Calculated properties

## Al6Ge5 [R-3c]
r²SCANh results
volume: 20.0 Å³ per atom

## KZr2Te6 [No. 71]
r²SCAN+rVV10 results
theoretical density: 5.84 g/cm^3
decomposition energy (negative if stable): -3 meV atom⁻¹
cohesive energy (E_coh): 4.06 eV atom⁻¹
density of states at the Fermi level: 0.14 per eV per atom

## Ni2GaGe3 [No. 160]
r2SCAN results
total magnetic moment per atom: 0.00 μB per atom

## BC18O2F15 [P-1]
r²SCAN+rVV10 results
E_form: -0.91 eV atom⁻¹

## WO3 [P4/nmm]
r²SCAN+rVV10 results
total magnetic moment per atom: 0.00 μB per atom

## ordered Ga0.875Al0.125MoO4 [No. 42]
r²SCAN+U results
bulk elastic modulus: 222 GPa

## Co23Rh24InAs24 [Pm]
r2SCAN results
volume: 13.1 Å³ per atom

## Mg8CdBe7Te16 [No. 82], (114) slab
r2SCAN results
γ_surf: 0.36 J m-2

## Be8Sn7GeAs12P4 [P1], (011) surface
r2SCAN results
remark: may be polar
γ_surf: 0.95 J m-2

## Ge2SiAs3 [No. 12]
HSE06 results
theoretical energy band gap: 1.06 eV

## Ca4AuCd3 [No. 25], (001) slab
RPBE results
DFT-RPBE adsorption energy E_ads of N: -0.13 eV

## CaTi2F10 [No. 12], (11-2) slab
r2SCAN results
γ_surf: 0.25 J m-2

## Rb2SnO3 [No. 63]
r2SCAN results
total magnetic moment per atom: 0.00 μB per atom

## Han purple (BaCuSi2O6) [No. 139]
r2SCAN results
E_form: -2.69 eV atom⁻¹

## Ce2(CN2)3 [No. 12]
r2SCAN results
volume: 14.5 Å³ per atom

## Ti2Ag [No. 139]
r2SCAN results
theoretical density: 6.60 g/cm^3
decomposition energy (negative if stable): -6 meV atom⁻¹
cohesive energy (E_coh): 4.12 eV atom⁻¹
density of states at the Fermi level: 0.54 per eV per atom

## Sr24Hf6O35Te [No. 1], (210) slab
r2SCAN results
γ_surf: 0.75 J m-2

## CoB2O4 [No. 15]
r²SCAN+U results
largest site-resolved magnetic moment: 2.62 μB
magnetic polarization J: 0.00 T
energetic preference for ferromagnetism over the lowest-lying alternative ordering: -6 meV per magnetic atom

## ordered ZnTe0.5S0.5 [No. 122]
r2SCAN results
theoretical density: 5.09 g/cm^3
decomposition energy (negative if stable): 39 meV atom⁻¹
cohesive energy (E_coh): 2.78 eV atom⁻¹

## Sc12Co5In [No. 71]
r2SCAN results
modulus of rigidity: 39 GPa
E-modulus: 100 GPa

## Mn4FeSi3 [P-31m]
r2SCAN results
volume: 12.4 Å³ per atom

## Hf3Co2Au3 [No. 189]
r2SCAN results
volume: 16.9 Å³ per atom

## AcAlO3 [No. 221], (211) slab
r²SCAN+rVV10 results
γ_surf: 1.83 J m-2

## Sc5Sn2Bi2 [No. 64]
r²SCAN+rVV10 results
elongation of the equilibrium morphology: 1.03
flatness of the Wulff construction: 1.281
area fraction of the dominant facet family in the Wulff shape: 27 %
average surface energy of the equilibrium crystal shape: 1.09 J m-2
formation energy E_f of 5 nm NPs: -0.605 eV atom⁻¹
equilibrium morphology sphericity: 0.94